Computed values

[r2SCAN] Y2SnSe in R-3m: DOS near EF (about ±0.2 eV) = 0.266 states/eV per atom, ⟨vF⟩ = 5.050 10⁵ m/s, shear modulus (VRH average) = 33.92 GPa, modulus of elasticity (Hill average) = 85.92 GPa, elastic tensor component C11 = 94.37 GPa, elastic tensor component C12 = 39.63 GPa
[r2SCAN+SOC] L12 ZrPt3 in Pm-3m: DOS near EF (about ±0.2 eV) = 0.150 states/eV per atom
[r2SCAN] LuZr₃N₄ in Pm-3m: DOS near EF (about ±0.2 eV) = 0.274 states/eV per atom, shear modulus (VRH average) = 169.8 GPa, modulus of elasticity (Hill average) = 413.9 GPa, elastic tensor component C11 = 519.6 GPa, elastic tensor component C12 = 108.4 GPa, elastic tensor component C44 = 149.4 GPa
[BEEF-vdW] LiScCu₄ in F-43m: DOS near EF (about ±0.2 eV) = 0.681 states/eV per atom
[LDA] SnPt3Ge2 in P6/mmm (remark: doubtful): DOS near EF (about ±0.2 eV) = 0.659 states/eV per atom
[PBEsol] Mo2Si2C in P63/mmc, on the lattice of Mo2Ga2C: DOS near EF (about ±0.2 eV) = 0.619 states/eV per atom
[OFR2] HfMnPdRh in F-43m: DOS near EF (about ±0.2 eV) = 0.719 states/eV per atom, ⟨vF⟩ = 4.276 10⁵ m/s, spin polarization near EF = -2.74 %, maximum site-projected spin moment = 3.930 μB
[r2SCAN] Sc2PdCu in P4/mmm, on the lattice of Sc2PdAg: DOS near EF (about ±0.2 eV) = 0.755 states/eV per atom, ⟨vF⟩ = 4.909 10⁵ m/s, direction-averaged Drude plasma frequency = 5.779 eV, free-carrier plasma energy in the ab plane = 5.854 eV, ħω_p,c = 5.627 eV, mean ρ0 × λ over crystal directions = 8.504 10⁻¹⁶ Ω m²
[vdW-DF2] HfPbS₃Te in P3m1, keeping the HfSnS₃Te lattice: DOS near EF (about ±0.2 eV) = 0.512 states/eV per atom
[optB88-vdW] LiCuH in P4/mmm: DOS near EF (about ±0.2 eV) = 0.229 states/eV per atom, ⟨vF⟩ = 8.196 10⁵ m/s, direction-averaged Drude plasma frequency = 6.826 eV, free-carrier plasma energy in the ab plane = 7.218 eV, ħω_p,c = 5.964 eV, mean ρ0 × λ over crystal directions = 9.244 10⁻¹⁶ Ω m²
[HSE06] YCo₂Si₂ in I4/mmm, keeping the CaCo₂Si₂ lattice: DOS near EF (about ±0.2 eV) = 0.227 states/eV per atom
[LDA] TaRuRhGa in F-43m: DOS near EF (about ±0.2 eV) = 0.933 states/eV per atom, ⟨vF⟩ = 2.521 10⁵ m/s, elastic tensor component C11 = 208.7 GPa, elastic tensor component C12 = 290.3 GPa, elastic tensor component C44 = 99.71 GPa
[LDA] Ti₄CuZn in P4/mmm: DOS near EF (about ±0.2 eV) = 0.921 states/eV per atom
[HLE17] 1T-PtSe2 in P-3m1: DOS near EF (about ±0.2 eV) = 0.174 states/eV per atom, ⟨vF⟩ = 3.258 10⁵ m/s
[GFN1-xTB (tight binding)] AlGeSi₆ in R3, keeping the SnGeSi₆ lattice: DOS near EF (about ±0.2 eV) = 0.479 states/eV per atom
[r2SCAN] C15 Laves phase TaV₂: DOS near EF (about ±0.2 eV) = 1.588 states/eV per atom, direction-averaged Drude plasma frequency = 3.212 eV, mean ρ0 × λ over crystal directions = 8.810 10⁻¹⁶ Ω m²
[HSE06] IrAg₇ in Fm-3m, -1.5% (001) biaxial strain: DOS near EF (about ±0.2 eV) = 0.304 states/eV per atom, E_strained − E_unstrained = 2.210 meV atom⁻¹, mean in-plane normal stress in the tension-positive convention = -1.526 GPa
[HSE06] CuAg in Pmmn, keeping the AuAg lattice: DOS near EF (about ±0.2 eV) = 0.236 states/eV per atom, ⟨vF⟩ = 12.57 10⁵ m/s
[LDA] WRuAl2 in P4/mmm: DOS near EF (about ±0.2 eV) = 0.731 states/eV per atom, ⟨vF⟩ = 4.502 10⁵ m/s
[r2SCAN] Ga₃SbNAs₃ in Pmm2: DOS near EF (about ±0.2 eV) = 0.395 states/eV per atom
[r2SCAN] Ca2PdAu in Fm-3m: DOS near EF (about ±0.2 eV) = 0.469 states/eV per atom, ⟨vF⟩ = 6.843 10⁵ m/s, shear modulus (VRH average) = 24.73 GPa, modulus of elasticity (Hill average) = 64.94 GPa, elastic tensor component C11 = 87.94 GPa, elastic tensor component C12 = 42.74 GPa
[HISS] SrScZn2Ga2 in P-3m1: DOS near EF (about ±0.2 eV) = 0.315 states/eV per atom
[PBEsol] Pd3PtSn4 in Pm: DOS near EF (about ±0.2 eV) = 0.245 states/eV per atom
[r2SCAN] rocksalt boron arsenide: DOS near EF (about ±0.2 eV) = 0.365 states/eV per atom, ⟨vF⟩ = 13.03 10⁵ m/s, total energy per atom referenced to the zinc-blende (B3) structure = 1035 meV atom⁻¹
[r2SCAN] TiTa₃Si₂ in Fmm2: DOS near EF (about ±0.2 eV) = 0.575 states/eV per atom, mean ρ0 × λ over crystal directions = 14.18 10⁻¹⁶ Ω m²
[LDA] Ti₆InSn in P-6m2: DOS near EF (about ±0.2 eV) = 0.885 states/eV per atom
[vdW-DF-C09] Ca2Mg3Pd2 in C2/m, -1% biaxial strain in the (001) plane: DOS near EF (about ±0.2 eV) = 0.485 states/eV per atom
[TM] Pt5InGe in P4/mmm: DOS near EF (about ±0.2 eV) = 0.454 states/eV per atom
[r2SCAN+rVV10] CoNiP in P4/nmm: DOS near EF (about ±0.2 eV) = 0.235 states/eV per atom
[r2SCAN] Mn₃Co in Pm-3m, keeping the Mn₃Ir lattice: DOS near EF (about ±0.2 eV) = 0.489 states/eV per atom, ⟨vF⟩ = 4.551 10⁵ m/s, spin polarization near EF = -46.26 %, maximum site-projected spin moment = 3.958 μB
[vdW-DF2] MgCuAl in Imma, under 5 GPa: DOS near EF (about ±0.2 eV) = 0.247 states/eV per atom
[r2SCAN] LiBiH₆ in P312: DOS near EF (about ±0.2 eV) = 0.142 states/eV per atom